Computed values

Task: estimate the transition-state theory on optB88-vdW//r2SCAN+rVV10 result for MoCl5 adsorbed on a full inhibitor layer of dichlorodimethylsilane (bound by SiMe2Cl2 + H* → SiC2H6Cl* + HCl; 2.6 per nm²), less one molecule per cell, on amorphous Si3N4 with 4.3 NH2 and 4.3 NH per nm² (1.16 nm² cell, gas at 10 Pa) (remark: not checked against measurements; one patch of a glass that a learned potential made; the slab has a lower form; with estimated vibrations).
Answer: log10 of the equilibrium site occupancy (fraction of sites) by the intact molecule at 400 °C, neglecting reactions -5.3

Task: estimate the PBEsol on r2SCAN+rVV10 geometries result for a substrate-free brookite-type TiO2 film ((100) orientation, 6 cation layers) (indexed with a = 9.2 Å, b = 5.4 Å, c = 5.1 Å, 1 × (O → 2 Cl) per 28 Å² surface cell on each side) (remark: not checked against measurements; these methods wrongly put other TiO2 phases below rutile).
Answer: energy relative to the bulk rutile (P42/mnm) phase and free HCl and H2O at 0 K 144.1 meV per cation and bulk energy difference ΔE (parent crystal minus P42/mnm rutile) -41.9 meV per cation

Q: What does r2SCAN ΔSCF give for an O atom (bonded to 1 Al at 1.87 Å and 3 Hf at 2.18 to 2.21 Å; bonded to the added Al; 4.4 Å into the monoclinic HfO2(010) from the electrode's outer plane) at Al on Hf's site (3.4 Å into the monoclinic HfO2(010) from the electrode's outer plane) in a stack of TiN(001)/monoclinic HfO2(010)/TiN(001) capacitor with excess oxygen (7.5 atoms/nm²) (remark: atoms' shifts narrowly missed their lab check; one small model of the interface; the oxide's binding energies are probably too high)?
A: The binding energy of the oxygen 1s core level from the Fermi energy, calibrated using one experimental line is 531.08 eV.

Q: What does PBEsol ΔSCF on r2SCAN+rVV10 geometries give for a surface O atom (bonded to H and Si, and to Al of the adsorbate; 0.3 Å below the adsorbate-free surface's top heavy atom) beside intact adsorbed AlCl3 on dehydrated a-SiO2 (strained, exposed Si sites, 1.4 free OH nm⁻²) (adsorbate coverage of 0.69 per nm²) (remark: its lab check passed, but had no case like this; one small patch, and a learned potential made the glass; the surface is metastable, as it has a lower form; at best metastable, as a reacted form is lower)?
A: The BE(O 1s) relative to E_vac of the surface prior to adsorption (single-line experimental calibration) is 540.31 eV and the O 1s CLS relative to the substrate component is 2.14 eV.

Q: What does r2SCAN+rVV10 give for one Rh atom on substrate-free monolayer 1H-MoSe2 with an isolated O_Se point defect in the top Se sublayer (adatom arriving from the upper side, at its relaxed position, 81-atom periodic layer)?
A: The HOMO energy referenced to vacuum at the atom-bearing face is -4.83 eV and the energy of the lowest unoccupied state referenced to the atom-side vacuum level is -4.17 eV.

Q: What does r2SCAN give for Mg solute at the Σ13 (510)/[001] symmetrical tilt grain boundary of bcc Mo (solute coverage of one atom per 0.76 nm²) (remark: this method missed its lab check)?
A: The minimum segregation energy over all sites, relative to a substitutional site in bulk Mo (negative if bound) is -0.81 eV.

Task: estimate the transition-state theory on optB88-vdW//r2SCAN+rVV10 result for the reaction [C2H3O2]* + AlMe2(OiPr) → Me* + [C2H3O2]AlMe(OiPr)* (AlMe2(OiPr) = isopropoxodimethylaluminium) at a full inhibitor layer of acetic acid (bound by AcOH → C2H3O2* + ½ H2; 7.4 per nm²), less one molecule per cell, on bare W(110) (1.48 nm² cell, gas at 10 Pa) (remark: not checked against measurements; the product can fall back, so it assumes a further step that takes 1 s; with estimated vibrations).
Answer: log10(net TOF / s⁻¹) at 150 °C, without competing reactions -28.0, log10(net TOF / s⁻¹) at 250 °C, without competing reactions -25.7 and log10(net TOF / s⁻¹) at 350 °C, without competing reactions -24.1

Q: What does harmonic transition-state theory on r2SCAN+rVV10//rev-vdW-DF2 give for the reaction MoO2Cl2* + Si* → MoO2Cl* + SiCl* on Si-terminated Mo5Si3(110) (remark: the same calculation in rev-vdW-DF2 missed its lab check on barriers; a lower minimum lies just before the saddle)?
A: The log10 of the forward rate constant in s⁻¹ at 200 °C, per site at unit coverages is 7.0, the log10 of the forward rate constant in s⁻¹ at 300 °C, per site at unit coverages is 8.3 and the log10 of the forward rate constant in s⁻¹ at 400 °C, per site at unit coverages is 9.1.

Task: estimate the CCSD(T)//ωB97X-D3(BJ) result for the gas-phase DEA channel Cu(O2CH) + e⁻ → Cu⁻ + O2CH (remark: not checked against measurements).
Answer: Eth (thermochemical, 0 K) 2.62 eV

Task: estimate the r2SCAN result for an In atom (bonded to 6 O; 3.43 Å from the defect) at interstitial H (charge -1; as H on metal; nearest metals Ga at 1.7 Å, In at 2.0 Å, Ga at 3.3 Å, In at 3.3 Å and In at 3.4 Å) in a-In-Ga-O (cation ratio In:Ga = 1:1) (remark: not checked against measurements; a learned potential made the glass; usually not the lowest form at this charge; without the cell's charged background, about 0.2 eV higher per unit of positive charge; with the core hole its sign may differ).
Answer: initial-state In 1s core-level shift (CLS) from the mean In binding energy in the defect-free film -0.29 eV and initial-state indium 1s core-electron binding energy minus that of the same atom without the defect -0.25 eV

Task: estimate the optB88-vdW on rev-vdW-DF2 geometries result for an ordered monolayer of the phosphonic acid C6H7O3P (R-PO(OH)2 → RPO3* + H2, R = phenyl) on unfunctionalized TiN(100) (remark: not checked against measurements; a small difference, which magnifies errors).
Answer: reaction energy per additional molecule as coverage goes from 3.20 to 3.74 nm⁻² (negative if favourable) -1.4 eV and reaction energy per additional molecule as coverage goes from 3.74 to 4.48 nm⁻² (negative if favourable) -3.3 eV

Task: estimate the LAK on r2SCAN geometries result for a Ga atom (neighbours O at 1.89, 1.92, 2.09 and 2.09 Å; nearest metal Ga at 3.05 Å; 1.76 Å from the defect) with the most spin in its sphere at an O vacancy holding one H (charge 0; as H on metal; the missing O was bonded to 3 Ga; nearest metals Ga at 1.8 Å, Ga at 1.8 Å, Ga at 2.5 Å, Ga at 3.1 Å and Ga at 3.4 Å) in amorphous Ga2O3 (a-Ga2O3) (remark: a learned potential made the glass; this form is never the stable one in HSE06).
Answer: l = 0 component of the spin population in the atom's PAW augmentation sphere 0.137 electrons, l = 1 projected spin population in the atom's PAW augmentation sphere 0.092 electrons and nd↑ − nd↓ in the atom's PAW sphere 0.003 electrons

Q: What does scalar-relativistic MP2 give for a two-atom system of uncharged Tc and Rh in free space (lowest potential curve found, separated-atom asymptote set to zero) (remark: not checked against measurements)?
A: The interaction energy at a separation of 0.45 Å is 3811.2 eV, the interaction energy at a separation of 0.5 Å is 2783.4 eV, the interaction energy at a separation of 0.6 Å is 1586.3 eV, the interaction energy at a separation of 0.7 Å is 932.6 eV, the interaction energy at a separation of 0.8 Å is 539.5 eV and the interaction energy at a separation of 0.9 Å is 313.6 eV.

Q: What does r2SCAN give for a Si_N center in wurtzite aluminum nitride (charge state -1)?
A: The Al Bader charge averaged over 4 atoms located 2.2 Å from the center of the defect is 2.30 e, the q_Bader(Al) for one atom 2.9 Å from the defect center is 2.40 e and the N Bader charge averaged over 10 atoms located 3.2 Å from the center of the defect is -2.41 e.

Q: What does PBEsol give for a Li_Ru center in hexagonal close-packed ruthenium (remark: this method missed its lab check)?
A: The change in defect formation energy at -1.5% volumetric strain under hydrostatic deformation is -49 meV, the change in defect formation energy at +1.5% volumetric strain under hydrostatic deformation is 35 meV, the ΔEf at -2% biaxial strain in the (001) plane is -172 meV, the ΔEf at +2% biaxial strain in the (001) plane is 71 meV, the formation energy relative to the unstrained crystal at -1% strain under [100] uniaxial stress is -30 meV and the formation energy relative to the unstrained crystal at +1% strain under [100] uniaxial stress is 16 meV.

Q: What does r2SCAN on r2SCAN+rVV10 geometries give for an I atom (in HISi; bonded to Si, and to Ir of the surface) of reacted SiH2I2 (split into HISi (on Ir and O), OH (with O from the slab, with no bond to the surface) and I (on Ir)) on Ir(111)-(2×2) with 0.25 ML of O in fcc sites (adsorbate coverage of 0.98 per nm²) (remark: other products may be lower)?
A: The ground-state Bader charge of I is -0.25 e, the QTAIM charge of I in the presence of the core hole, including the hole's charge is 0.09 e and the extra electrons in the adsorbate's Bader volumes with the core hole relative to the ground state (overestimate of charge transfer) is 0.81.

Q: What does rev-vdW-DF2 give for the SiHCl2 adsorbate on the Ni/Si-terminated NiSi(111) slab with a pre-existing Si adlayer of 2.6 atoms nm⁻² (A = 1.16 nm²)?
A: The shortest Si(adsorbate)–Si(surface) bond length is 2.35 Å, the length of the longest Cl-Si bond within the adsorbed species is 2.07 Å and the Si–H bond length in the adsorbate is 1.49 Å.

Q: What does transition-state theory on RPBE with PBEsol's prefactor give for a single Cu adatom on a pseudomorphic Co monolayer on Cu(111) (remark: not checked against measurements; the added element's arrangement is assumed; only a scale, as the barrier is under 3 kT)?
A: The Γ_hop per path in the easiest direction at 25 °C is 2.9e+11 s⁻¹, the Γ_hop per path in the easiest direction at 100 °C is 4.3e+11 s⁻¹, the Γ_hop per path in the easiest direction at 250 °C is 6.7e+11 s⁻¹ and the Γ_hop per path in the easiest direction at 400 °C is 8.6e+11 s⁻¹.

Task: estimate the RPBE//rev-vdW-DF2 result for the reaction Al(iPr-amd)Cl2* → AlCl2* + iPr-amd* on Al/Co-terminated CoAl(110) (iPr-amd: N,N'-diisopropylacetamidinate).
Answer: saddle-point energy with respect to the gaseous reactant 1.06 eV

Q: What does r2SCAN give for a C_i center in monoclinic hafnia (total magnetization (μB): 1 for q = +3, 0 for q = +2, metastable minimum for q = +3) (remark: one charge is never the lowest (negative U); this method missed its lab check)?
A: The (+2/+3) thermodynamic transition level above the valence band edge is 0.23 eV and the (+2/+3) thermodynamic transition level below the conduction band edge is 4.36 eV.

Task: estimate the scalar-relativistic Hartree-Fock result for a two-atom system of uncharged K and Hg in free space (lowest potential curve found, separated-atom asymptote set to zero) (remark: not checked against measurements).
Answer: interaction energy at a separation of 2.2 Å 3.809 eV, interaction energy at a separation of 2.4 Å 2.272 eV, interaction energy at a separation of 2.6 Å 1.364 eV, interaction energy at a separation of 2.8 Å 0.824 eV, interaction energy at a separation of 3 Å 0.501 eV and interaction energy at a separation of 3.25 Å 0.275 eV

Q: What does PBEsol (partly with r2SCAN force constants) + T-matrix and Boltzmann transport give for an Ag_In center in zinc-blende indium phosphide (charge -2, defect conc. 1E20 cm-3, w/o free-carrier scattering) (remark: the same calculation in r2SCAN missed its lab check on dopants that give free carriers; the change in the bonds probably reaches beyond the atoms calculated)?
A: The average mass-only phonon-defect scattering rate at 0.5 THz is 0.00022 ns⁻¹, the average mass-only phonon-defect scattering rate at 1 THz is 0.0055 ns⁻¹, the average mass-only phonon-defect scattering rate at 1.5 THz is 0.080 ns⁻¹, the average mass-only phonon-defect scattering rate at 2 THz is 0.47 ns⁻¹ and the average mass-only phonon-defect scattering rate at 3 THz is 0.067 ns⁻¹.

Task: estimate the RPBE//r2SCAN+rVV10 result for the reaction Si3H8(g) → Si2H5* + SiH3* (dissociative adsorption) at neighbouring atoms of two dimers in one row (bare Si and bare Si) on otherwise H-saturated Si(001)(2×1) (surface supercell of 2.36 nm²) (remark: r2SCAN+rVV10 missed its lab check on barriers).
Answer: surface reaction barrier from the adsorbed reactant, E_act 0.19 eV, ETS − E(separated reactants) 0.53 eV, activation energy of the reverse reaction 2.49 eV and overall activation energy, largest rise from any state to a later one 0.53 eV

Q: What does ωB97M-V//ωB97X-D3(BJ) give for AsH2(CF3) → AsH(CF3) + H (gas phase) (remark: not checked against measurements)?
A: The bond cleavage energy at 0 K is 3.11 eV.

Task: estimate the PBEsol + Boltzmann transport with a constant mean free path result for BaPtAs [P213] (r2SCAN-relaxed structure) (remark: the same calculation in r2SCAN missed its lab check; without dispersion, so weakly bound layers or chains may lie too far apart; the mean Hall coefficient's sign depends on the scattering that is assumed).
Answer: apparent carrier concentration from the magnitude of the mean Hall coefficient at 295 K 0.216 ×10²² cm⁻³ and μ_Hall/ℓ (T = 295 K, MFP ℓ in nm) 4.32 cm2/V·s

Q: What does r2SCAN+rVV10//rev-vdW-DF2 give for SiH3I adspecies on the Si termination of NbSi2(10-12) (remark: the same calculation in rev-vdW-DF2 missed its lab check; some starts fell apart, so it may be short-lived)?
A: The E_ads (negative if bound) is -0.53 eV and the energy of formation from SiH4(g), HI(g) and H2(g) is -1.22 eV.

Task: estimate the r2SCAN+rVV10 result for the reconstructed hydroxylated (0001) surface of hexagonal La2O3 with 5.0 of its OH groups per nm² replaced by bromine (cell area 1.20 nm²) (remark: a rebuilt layer, which a real surface needn't reach; from a provisional projection).
Answer: average Br–La ICOHP of added Br bonded to 3 La -2.11 eV and mean Br-La bond order (ICOBI) for added Br bonded to 3 La 0.36

Q: What does ωB97X-D3(BJ) give for the gas-phase oxidative addition Ir(EtCp) + NH3 → IrH(EtCp)(NH2)?
A: The interatomic distance of the former N–H bond in the product is 2.34 Å, the residual N···H Mayer bond order in the product after cleavage of that bond is 0.00, the product Ir-N bond length (bond formed by the reaction) is 1.90 Å, the Ir-N Mayer BO (bond formed, product) is 1.21, the product Ir-H bond length (bond formed by the reaction) is 1.60 Å and the Ir-H Mayer BO (bond formed, product) is 0.94.

Task: estimate the r2SCAN result for LuPd2Sn [Fm-3m] (r2SCAN structure).
Answer: average Fermi velocity 6.73 ×10⁵ m/s

Task: estimate the HSE06-D3(BJ) on r2SCAN+rVV10 geometries result for a stack of MoS2, WS2 and WS2 (bottom to top) in AbA CaC AcA stacking (sites lettered from the bottom, anions in capitals, strained to a common lattice) (remark: not checked against measurements).
Answer: potential step (top vacuum minus bottom vacuum) 74.3 mV and out-of-plane 2D polarization (positive upward) 0.658 pC/m

Q: What does r2SCAN give for an Ir_Zr center in monoclinic zirconium dioxide [P21/c] (remark: the spin is unsure)?
A: The Ir local moment for q = +2 (PAW sphere) is 1.57 μB and the Ir local moment for q = 0 (PAW sphere) is 0.72 μB.

Task: estimate the r2SCAN+rVV10 result for one triplet O2 molecule in hydrogenated amorphous carbon (a-C:H) with 36% H (modelled as C96H54) (at one cell's lowest site, centred 2.63 Å from the nearest atom of the undisturbed glass, closest contact O to H 2.55 Å) (remark: not checked against measurements; the glass is a bond-switching model; the search can miss sites where the gas takes an electron or reacts; another electronic state may be lower).
Answer: binding energy of the dissolved species in the host (free gas as zero, negative if bound) -0.32 eV and zero-point correction to the dissolution energy 0.01 eV